Calculated properties

r2SCAN predicts that RuIrVO6 (P42nm) has a largest site-resolved magnetic moment of 0.95 μB, a saturation magnetic polarisation J_s of 0.25 T, an abs(P(E_F)) of 57 % and an energy gain of the FM state over the most stable alternative spin configuration of 26.9 meV per magnetic atom. r2SCAN gives hexagonal MnCN2 (manganese carbodiimide) (P63/mmc) a ρ_calc of 3.47 g/cm^3, an energy relative to competing phases of -9 meV per atom and an atomization energy per atom of 5.41 eV/atom. r2SCAN gives Sc2HfTe3 (R-3) a ρ_calc of 7.29 g/cm^3, an atomization energy per atom of 4.60 eV/atom and a density of states at the Fermi level of 0.82 per eV per atom. r²SCAN+rVV10 gives orthorhombic TlGdBr6 (F222) a ρ_calc of 3.82 g/cm^3, an energy relative to competing phases of 74 meV per atom and an atomization energy per atom of 3.22 eV/atom. r²SCAN+rVV10 gives orthorhombic RbPd2AuS4 (Cmmm) a ρ_calc of 4.82 g/cm^3, an energy relative to competing phases of 94 meV per atom and an atomization energy per atom of 3.72 eV/atom. r²SCAN+rVV10 gives tetragonal Pb2ThO4 (P4/nmm) (remark: without LO-TO splitting) a maximum zone-center phonon frequency (no LO-TO splitting) of 572 cm^-1. PBE predicts that tetragonal BaCuO (I4/mmm) has a total magnetic moment per atom of 0.00 Bohr magnetons per atom. r2SCAN predicts that orthorhombic YbNiSi (Pnma) has a total magnetic moment per atom of 0.00 Bohr magnetons per atom.